- trigonal ZrNb2ReS8 (P3m1, No. 156): r²SCAN+D3(BJ) (remark: doubtful) volume 19.8 Å³/atom